{"formula": "Ga4AlP5", "sg": "Imm2", "case": "-3.6% biaxial strain in the (001) plane, other dimensions held", "xc": "HSE06@PBE", "computed minimum direct energy gap [eV]": 2.368}
{"formula": "Ge2HfO8Zr", "sg": "C222", "xc": "HSE06", "computed minimum direct energy gap [eV]": 4.492}
{"formula": "Mg2CdZnO4", "sg": "P3m1", "case": "+3.6% biaxial strain in the (11-20) plane", "xc": "r²SCAN", "computed minimum direct energy gap [eV]": 1.011}
{"formula": "ordered Mo0.75W0.25S2", "sg": "Imm2", "case": "biaxially strained by +1.5% in the (010) plane, cell otherwise fixed", "xc": "r²SCAN", "computed minimum direct energy gap [eV]": 1.468}